Sn2Ge2SeTe3, sheet / LDA (remark: doubtful: the gap is so narrow that the bands may be inverted) / electron band mass: 0.29 mₑ